r2SCAN+D3(BJ) run on Hf3Ti2Se9Te in P3m1, -4.5% uniaxial strain along [11-20] (remark: doubtful: the average over energy may be far from the value at the Fermi level itself, and can even change the other way) finished: N(E) within ~0.4 eV of E_F = 0.203 states/eV per atom
GGA-PBEsol run on Mg3ZnV2O8 in R-3m, +1.2% uniaxial strain along [0001] finished: highest spin moment of any atom = 0.964 Bohr magnetons, E(ε) − E(0) = 0.905 meV atom⁻¹, uniaxial stress σ (positive in tension) = 2.569 GPa
PET-OMAD-S+D3(BJ) (machine-learned potential) run on orthorhombic AuS2Cl in C2221, +0.5% uniaxial strain parallel to [100] (remark: doubtful: it relaxed to a cell whose proportions differ from the given one's by over 8%) finished: V/N = 22.3 Å³/atom
HSE06+D3 run on trigonal calcium astatide (CaAt2) in P-3m1, under biaxial strain of +3% in the (0001) plane finished: V/N = 46.4 Å³/atom
GGA-PBEsol run on monoclinic CdSbO2Cl in C2/m (remark: without LO-TO splitting) finished: top zone-centre optical mode = 573 cm-1
GGA-PBEsol run on PuSi in Fm-3m (remark: not the ground state) finished: average Fermi velocity = 1.054 10⁵ m/s, spin polarisation in the vicinity of the Fermi level = 65.75 %, highest spin moment of any atom = 4.488 Bohr magnetons, ΔE relative to Pnma = 478.2 meV atom⁻¹
rev-vdW-DF2+SOC run on orthorhombic Ce2PdPt5Al4 in Cmmm, in the Ca2PdPt5Al4 lattice finished: theoretical bandgap energy = 0.00 eV
PET-MAD-S 1.6 (machine-learned potential) run on tetragonal Sr2Zn4Ga3Sn in P-4m2 finished: E_f = -0.42 eV/atom